Computed values

We ran rVV10 on a 2D sheet of Y2O2BrI (P4mm, No. 99) (number of layers: 1) and found that its electron band mass is 0.40 m₀. We ran PBEsol on Cu8Pt3NiCo2 (C2, No. 5) and found that its formation energy is 0.01 eV per atom. We ran r2SCAN+D3(BJ) on BrCl (bromine monochloride) (Cmcm, No. 63) and found that its calculated band gap is 1.99 eV. When nitrogen at the oxygen position (NO) in Zn3CdO4 (P-43m, No. 215) (sublattice concentration 1/16) is calculated with TASK, the net magnetic moment of the simulation cell (spin only) is 1 μ_B and the highest spin magnetic moment among all atomic sites is 0.525 μ_B.